Simulation summary

| formula | symmetry | system | functional | result | measured |
|---|---|---|---|---|---|
| cubic perovskite BaSnO₃ | - | temperature: 300, grain: 20 | Boltzmann equation in r²SCAN | mean κ_lat at T = 300 K obtained by solving the phonon Boltzmann equation with r2SCAN force constants 8.71 W/m-K; lattice thermal conductivity along the least conductive direction at 300 K (BTE, r2SCAN) 8.71 W/m-K; κ_ph anisotropy ratio (max/min, 300 K, r2SCAN-BTE) 1.00; mean relative phonon linewidth at 300 K (BTE, r2SCAN) 2.25 %; off-diagonal share of the lattice thermal conductivity at 300 K from r2SCAN Boltzmann transport 3.55 %; average lattice thermal conductivity at 300 K for a grain size of 20 nm (r2SCAN) 4.5 W/m-K | thermal conductivity = 9.7 W/(m K) (cubic, ceramic, 298 K, about 95% dense, laser flash) |
| GaAl₄N₅ | R3m | temperature: 300, grain: 20 | Boltzmann equation in r²SCAN | mean κ_lat at T = 300 K obtained by solving the phonon Boltzmann equation with r2SCAN force constants 148.85 W/m-K; lattice thermal conductivity along the least conductive direction at 300 K (BTE, r2SCAN) 64.76 W/m-K; κ_ph anisotropy ratio (max/min, 300 K, r2SCAN-BTE) 2.95; mean relative phonon linewidth at 300 K (BTE, r2SCAN) 0.22 %; off-diagonal share of the lattice thermal conductivity at 300 K from r2SCAN Boltzmann transport 0.09 %; average lattice thermal conductivity at 300 K for a grain size of 20 nm (r2SCAN) 21.0 W/m-K | - |
| Zn₂SeS | R3m | temperature: 300 | Boltzmann equation in r²SCAN | mean κ_lat at T = 300 K obtained by solving the phonon Boltzmann equation with r2SCAN force constants 17.17 W/m-K; κ_lat along the lowest-conductivity axis (T = 300 K, r²SCAN) 16.5 W/m-K; κ_ph anisotropy ratio (max/min, 300 K, r2SCAN-BTE) 1.06; mean relative phonon linewidth at 300 K (BTE, r2SCAN) 1.50 %; off-diagonal share of the lattice thermal conductivity at 300 K from r2SCAN Boltzmann transport 1.00 % | - |
| AlSiCN | P3m1 | temperature: 300, grain: 2 | Boltzmann equation in r²SCAN+rVV10 | mean κ_lat at T = 300 K obtained by solving the phonon Boltzmann equation with r2SCAN force constants 296.57 W/m-K; lattice thermal conductivity along the least conductive direction at 300 K (BTE, r2SCAN) 231.67 W/m-K; κ_ph anisotropy ratio (max/min, 300 K, r2SCAN-BTE) 1.42; mean relative phonon linewidth at 300 K (BTE, r2SCAN) 0.18 %; off-diagonal share of the lattice thermal conductivity at 300 K from r2SCAN Boltzmann transport 0.02 %; average lattice thermal conductivity at 300 K for a grain size of 2 nm (BTE, r2SCAN) 4.43 W/m-K | - |
| KSr₂Hg₂V₃O₁₂ | I4₁/acd | temperature: 300 | Boltzmann equation in r²SCAN | mean κ_lat at T = 300 K obtained by solving the phonon Boltzmann equation with r2SCAN force constants 1.31 W/m-K; lattice thermal conductivity along the least conductive direction at 300 K (BTE, r2SCAN) 1.06 W/m-K; κ_ph anisotropy ratio (max/min, 300 K, r2SCAN-BTE) 1.35; r2SCAN average phonon linewidth-to-frequency ratio at 300 K 4.2 %; off-diagonal share of κ_lat at 300 K with the r2SCAN meta-GGA 48 % | - |
| CdZnO2 | P3m1 | - | Boltzmann equation in r²SCAN | mean κ_lat at T = 300 K obtained by solving the phonon Boltzmann equation with r2SCAN force constants 12.22 W/m-K; lattice thermal conductivity along the least conductive direction at 300 K (BTE, r2SCAN) 9.92 W/m-K; κ_ph anisotropy ratio (max/min, 300 K, r2SCAN-BTE) 1.35; mean relative phonon linewidth at 300 K (BTE, r2SCAN) 1.64 %; off-diagonal share of the lattice thermal conductivity at 300 K from r2SCAN Boltzmann transport 0.74 % | - |
| Cs₂CdGeSe₄ | C2/c | temperature: 300 | Boltzmann equation in r²SCAN+rVV10 | mean κ_lat at T = 300 K obtained by solving the phonon Boltzmann equation with r2SCAN force constants 0.28 W/m-K; lattice thermal conductivity along the least conductive direction at 300 K (BTE, r2SCAN) 0.26 W/m-K; κ_ph anisotropy ratio (max/min, 300 K, r2SCAN-BTE) 1.19; mode-averaged phonon linewidth normalized by frequency at 300 K in r2SCAN with van der Waals corrections 5.1 %; relative coherence contribution to the lattice thermal conductivity at 300 K (dispersion-corrected r2SCAN) 46 % | - |
| Tl₂Zn₃Te₄ | C2/c | temperature: 300 | Boltzmann equation in r²SCAN | mean κ_lat at T = 300 K obtained by solving the phonon Boltzmann equation with r2SCAN force constants 0.50 W/m-K; lattice thermal conductivity along the least conductive direction at 300 K (BTE, r2SCAN) 0.47 W/m-K; κ_ph anisotropy ratio (max/min, 300 K, r2SCAN-BTE) 1.19; r2SCAN average phonon linewidth-to-frequency ratio at 300 K 4.8 %; off-diagonal share of κ_lat at 300 K with the r2SCAN meta-GGA 27 % | - |